DFT results

We ran LDA on TiCo<sub>2</sub>Ni<sub>3</sub>Al<sub>4</sub> (P4mm) and found that its DOS within ~0.4 eV of E<sub>F</sub> is 0.675 states/eV per atom.